Simulation summary

## bare monoclinic HfO2(001), O atom (bonded to C, and to Hf of the surface) of intact adsorbed Mo(CO)6, coverage 0.95 per nm²
r2SCAN+rVV10 results
remark: the surface is metastable, as it has a lower form; a bond of the surface opens
bond length d(O-C): 1.20 Å
adsorbate–surface O–Hf bond length: 2.22 Å
height relative to the topmost heavy atom of the surface before adsorption: 1.1 Å

## hydroxylated α-Al2O3(0001), with 15.3 bridging OH per nm², O atom (in C2CoO2; bonded to C; one of 2 alike) of the adsorbed product of the step O-H* + CoCp(CO)2 → O-Co(CO)2* + CpH, coverage 0.73 per nm²
r2SCAN+rVV10 results
remark: the product may have lower forms
bond length d(O-C): 1.15 Å
height relative to the topmost heavy atom of the surface before adsorption: 3.5 Å